DFT results

Formula & Symmetry & Functional & Result \\
\hline
monoclinic Li2Al2Se3S & #5 & hybrid DFT (HSE06) & average distance between S and its 4 nearest neighbours 2.362 Å; average distance between Se and its 4 nearest neighbours 2.470 Å \\
monoclinic Cd2Hg2SeTeS2 & #8 & DFT (r2SCAN) & average distance between S and its 4 nearest neighbours 2.593 Å \\